Computed values

- low-density amorphous structure of InGaZnO4 at 5.24 grams per cubic centimetre, O atom (bonded to 2 Ga and 1 Zn; 3.49 Å from the defect) at interstitial H (charge -1; as H on metal; nearest metals Zn at 1.7 Å, Zn at 1.8 Å, Zn at 2.9 Å, In at 3.0 Å and Ga at 3.6 Å): DFT-r2SCAN (remark: such values missed their lab check; a learned potential made the glass; usually not the lowest form at this charge; includes a lasting rearrangement of the glass) NQCC C_Q for ¹⁷O 5.12 MHz, quadrupolar asymmetry parameter ηQ 0.57
- Ga2O3 in the amorphous phase, O atom (bonded to 3 Ga; 3.55 Å from the defect) at an O vacancy (charge 0; the missing O was bonded to 3 Ga; nearest metals Ga at 1.6 Å, Ga at 1.6 Å, Ga at 1.9 Å, Ga at 3.4 Å and Ga at 3.5 Å): HSE06 on r2SCAN geometries (remark: such values missed their lab check; a learned potential made the glass) NQCC C_Q for ¹⁷O 5.58 MHz